Calculations on LiMoOsAl (F-43m) with DFT-r2SCAN yield an average volume per atom of 13.8 A^3/atom.

With r2SCAN+U, we obtain for MnCrGeF6 (Cc) a ΔE_hull of 163 meV atom⁻¹ and a density ρ of 3.48 g cm⁻³.

Calculations on Mn4Te3Se (P-6m2) with DFT-r2SCAN yield a bulk-to-shear modulus ratio of 2.40, a compressional wave velocity of 3.83 km s⁻¹, a transverse acoustic velocity of 1.98 km s⁻¹, an average sound velocity of 2.22 km s⁻¹, a characteristic Debye temperature Θ of 231 K and an amorphous limit of the lattice thermal conductivity of 0.53 W/(m K).

With DFT-r2SCAN, we obtain for Sr2IrPt3Ga4 (P-4m2) an elastic constant C11 of 160 GPa, an elastic constant C12 of 80.4 GPa, an elastic constant C13 of 94.9 GPa, an elastic constant C33 of 152 GPa, an elastic constant C44 of 44.0 GPa and an elastic constant C66 of 38.6 GPa.

With DFT-r2SCAN, we obtain for Ta3Nb3Rh2 (Pmm2) a Ta 5d orbital occupancy per atom of 3.9, a Ta 5d-band center vs. EF (occupied states) of -2.37 eV, a Nb 4d orbital occupancy per atom of 4.2, a Nb 4d-band center vs. EF (occupied states) of -2.36 eV, a Rh 4d orbital occupancy per atom of 8.1 and a Rh 4d-band center vs. EF (occupied states) of -3.33 eV.

Calculations on Ru₂MgGe (Cmcm, #63) with DFT-r2SCAN yield a lightness (L*) of 80, an a* of 0.00, a b* of 6 and a C* value in CIELAB color space of 6.

Calculations on Ti₃Te (Pm3̄m, #221) with DFT-r2SCAN yield a magnetization M of 0.00 μB per atom.

With DFT-r2SCAN, we obtain for MgTeO₄ (P2₁/c, #14) an elastic constant C11 of 235 GPa, an elastic constant C12 of 94.6 GPa, an elastic constant C13 of 89.5 GPa, an elastic constant C22 of 208 GPa, an elastic constant C23 of 108 GPa and an elastic constant C33 of 327 GPa.

Calculations on Ga₃CuLa (I4mm, #107) with DFT-r2SCAN yield a density of states at the Fermi level of 0.31 per eV per atom.

Calculations on ZrSrBaO₄ (I4mm, #107) with DFT-r2SCAN yield a ΔE_hull of 48 meV atom⁻¹, a cohesive energy of 6.35 eV per atom and a density ρ of 5.56 g cm⁻³.

Calculations on Y₈AsP₃S₄ (R3̄m, #166) with DFT-r2SCAN yield an EFG Vzz (As) of 1.19 ×10²¹ V/m², an asymmetry parameter of the electric field gradient at As of 0.00, an absolute value of the nuclear quadrupole coupling constant of arsenic of 8.91 MHz, an As NQR frequency ν_NQR (highest line) of 4.46 MHz, an EFG Vzz (P) of 0.62 ×10²¹ V/m² and an asymmetry parameter of the electric field gradient at P of 0.21.

Calculations on HfCuSr₂S₅ (Cmc2₁, #36) with DFT-r2SCAN (remark: metallic, and in good metals electrons carry most of the heat) yield a bulk-to-shear modulus ratio of 1.92, a compressional wave velocity of 4.36 km s⁻¹, a transverse acoustic velocity of 2.42 km s⁻¹, an average sound velocity of 2.69 km s⁻¹, a characteristic Debye temperature Θ of 285 K and an amorphous limit of the lattice thermal conductivity of 0.65 W/(m K).